Calculated properties

[HSE12s+SOC] L10 PtV, (001)-plane biaxial strain: +1%: density of states N(E) averaged over approximately EF ± 0.2 eV = 0.449 states/eV per atom, average electron speed at the Fermi level = 6.532 10⁵ m/s, strain energy = 4.425 meV atom⁻¹, average of the two in-plane principal stresses (tension taken as positive) = 5.191 GPa
[r2SCAN meta-GGA] ordered MgSe0.4Te0.6 in I-4m2, tetragonal: lowest zone-center optical phonon frequency (negative if imaginary) = 42.47 cm-1, direction-averaged optical dielectric constant = 4.738, isotropically averaged refractive index n(λ → ∞) = 2.177, extraordinary minus ordinary refractive index = 0.003
[HSE06 hybrid DFT] TiBa3Se5 in I4/mcm, tetragonal: theoretical E_gap = 1.79 eV
[AM05] Mn2GeSe4 in Cmmm, orthorhombic (remark: not the ground state): magnetic moment = 0.00 Bohr magnetons per atom